{"formula": "Ca₃Al₃Sn₂SbO₁₄", "sg": "P321, trigonal", "xc": "HSE06", "calculated minimum vertical band gap [eV]": 4.478}
{"formula": "CsRb₂MnO₄", "sg": "I4̄2m, tetragonal", "case": "at 0.5 GPa", "xc": "LDA", "maximum atom-resolved spin moment [μB]": 1.529}